First-principles data

formula; space group; theory; volume per atom [Å³/atom]
NbMo3Pd8; C2/m; HSE06; 15